Simulation summary

| crystal | space group | functional | result |
|---|---|---|---|
| YCo2Ir3 | Cmmm | PBEsol | computed electronic band gap 0.00 eV |
| MgTiTa | P4/nmm | MS0 | electronic DOS in a window of about ±0.2 eV centered on the Fermi energy 0.858 states/eV per atom |